Computed values

We ran hybrid DFT (HSE06) on W on Ga's site with added H near the interface of amorphous Al2O3 on amorphous InGaZnO4 (0.5 Å into the amorphous InGaZnO4 from interface 1) (remark: one site in one model; includes a wider rearrangement of the stack; the passivant doesn't stay bonded at the defect; not checked against measurements) and found that its hydrogen binding energy with respect to interstitial H 4.7 Å into amorphous InGaZnO4 (positive = bound), Fermi level at the valence-band maximum of amorphous InGaZnO4 is -1.16 eV, its energy to release H to an interstitial site 4.7 Å into amorphous InGaZnO4, Fermi level at mid-gap of amorphous InGaZnO4 is -1.16 eV and its binding energy (positive if bound) relative to interstitial H 4.7 Å into the amorphous InGaZnO4, Fermi level at the CBM of amorphous InGaZnO4 is -1.16 eV.